Computed values

| Compound | Case | Functional | Remark | Result |
|---|---|---|---|---|
| thermal Rh ALD on Rh(111) using sequential pulses of Rh(EtCp)(chd), O3 and H2 | doses: 10 Pa for 2 s then 100 Pa for 10 s then 100 Pa for 10 s, with 5 s purges, chd: 1,3-cyclohexadiene | a mean-field microkinetic model on rev-vdW-DF2 (worse than guessing on published processes) | this model missed its lab check; the model has no sink for the precursor's carbon, so any that stays limits growth; self-limited growth | net GPC (Rh, 200 °C) 2.6 atoms/nm²; net GPC (Rh, 300 °C) 2.0 atoms/nm²; net GPC (Rh, 400 °C) 1.6 atoms/nm² |
| thermal ALD of RhSi on Si-terminated MnP-type RhSi(011) (axes b < a < c) from Rh(C2H4)2Cp, then SiH3Cl | doses: 10 Pa for 2 s then 100 Pa for 10 s, with 5 s purges | a mean-field microkinetic model on r2SCAN+rVV10//rev-vdW-DF2 (worse than guessing on published processes) | this model missed its lab check; the model has no sink for the precursor's carbon, so any that stays limits growth; some by-products' volatility is assumed; no growth of RhSi, with solid SiC favoured; that may be false, as this functional puts deposition too far uphill | net GPC (Rh, 200 °C) 0.00 atoms/nm²; net GPC (Si, 200 °C) 0.00 atoms/nm²; net GPC (Rh, 300 °C) 0.14 atoms/nm²; net GPC (Si, 300 °C) 0.18 atoms/nm² |